Si: silicon with 1 C, 2 O and 2 H added, structure 13cb05
functional: PBEsol
energy from the start: -0.88 eV

PbSn2S6 (#162)
functional: r2SCAN+rVV10
energy of formation: -0.4 eV per atom

Sn2TeO7 (#20)
functional: HSE06 hybrid DFT
calculated band gap: 2.4 eV

CeZr2Mo6 (0001) surface (#164), terminated at a different atomic plane
functional: DFT (PBE)
surface energy: 1.8 J/m²

Na2PbCl6 (P21/c)
functional: r2SCAN+rVV10
net moment: 0.0 μB per atom

LaY2O3Br3 (#12)
functional: r2SCAN meta-GGA
electronic permittivity by r2SCAN: 3.61

KYS2 (R-3m)
functional: the study of doping limits (r2SCAN+rVV10, against HSE06's band edges)
p-type doping limit above the valence-band top: 0.24 eV
n-type doping limit below the conduction-band bottom: -0.74 eV

Hf2Pd (#139)
functional: r2SCAN meta-GGA
density: 13.31 g/cm³
energy above competing phases: -59 meV/atom
cohesive energy: 6.12 eV/atom
states at Fermi level: 0.57 per eV per atom